DFT results

* BaBi3 (space group Pm-3m): r2SCAN+rVV10 bulk modulus B 45 GPa
* Na<sub>4</sub>AuTl (space group Fmmm): r2SCAN meta-GGA bulk modulus B 21 GPa
* Ca<sub>2</sub>PBr (space group R-3m): r2SCAN+rVV10 bulk modulus B 40 GPa
* CaAsS<sub>3</sub> (space group P2<sub>1</sub>/c): r2SCAN meta-GGA bulk modulus B 33 GPa
* ZrNb5C4 (space group C2/m): r2SCAN meta-GGA bulk modulus B 230 GPa
* Y<sub>3</sub>Mn<sub>4</sub>Ge<sub>4</sub> (space group Immm): r2SCAN meta-GGA bulk modulus B 87 GPa
* Sr<sub>7</sub>Ir<sub>4</sub>O<sub>19</sub> (space group P-1): r2SCAN meta-GGA bulk modulus B 108 GPa
* Ti<sub>6</sub>SnBi (space group Pm-3): r2SCAN meta-GGA bulk modulus B 108 GPa